First-principles data

| compound | symmetry | system | theory | remark | effective mass of electrons [m0] | lab value |
|---|---|---|---|---|---|---|
| trigonal AlBN2 | P-3m1, no. 164 | 1.5 GPa | revPBE+D3(BJ) | - | 0.57 | - |
| orthorhombic GaAlN2 | Pmn21, no. 31 | - | PBEsol | - | 0.24 | - |
| tetragonal SrPbO3 | I4/mcm, no. 140 | - | LAK | - | 0.23 | - |
| monoclinic CaPbHfTiO6 | Pm, no. 6 | 3 GPa | LAK | doubtful: the cells may differ in a second way, such as a distortion that only some of them made, so their differences needn't come from the stated change | 1.47 | - |
| Ag2PbO2 | C2/c | - | r²SCAN | - | 0.53 | - |
| rhombohedral ScInO3 | R32, no. 155 | +3% (0001) biaxial strain | mBJ | - | 0.48 | - |
| rhombohedral BaTiO3 | - | - | PBEsol | doubtful | 1.01 | BaTiO3 (phase not stated): electron mass = 10 m_e (smallest effective mass, slightly oxygen-deficient) |
| tetragonal WO3 | P-421m, no. 113 | - | BLYP | doubtful | 0.35 | WO3 (P21/c): electron mass = 0.9 m_e (298 K, approximate value) |
| trigonal Zn2SSe | P3m1, no. 156 | -3.6% (0001) biaxial strain | rVV10 | - | 0.12 | - |
| cubic Cs2NaYCl6 | Fm-3m, no. 225 | 1.5 GPa | revPBE | - | 1.36 | - |
| SrCaO2 | R-3m | +2.4% uniaxial strain along [0001] | PBEsol | - | 0.54 | - |
| rhombohedral CdZn3Se4 | R3m, no. 160 | - | PBE | - | 0.08 | - |
| trigonal InGa2B3N6 | P3m1, no. 156 | 3 GPa | PBE | - | 0.47 | - |
| monoclinic CHf2O6 | C2, no. 5 | - | LDA | - | 1.59 | - |
| trigonal KAlGeO4 | P31c, no. 159 | - | PBEsol | - | 0.45 | - |
| GaAlO3 | Cm | +3% biaxial strain in the (100) plane, other dimensions held | BLYP+D3(BJ) | - | 0.30 | - |